diamond cubic elemental silicon, (B_{Si} + Al_{Si}) complex, charge -1, spin 1/2, about C3v symmetry, nucleus: Si with 4 Si at 2.36 to 2.37 Å, 6.44 Å from the atom with the most spin, mean of 3 alike by HSE06 hybrid DFT (remark: probably depends on the cell's size) => local spin population from Voronoi analysis 0.011 electrons, site-projected net spin of p character (PAW sphere) 0.005 electrons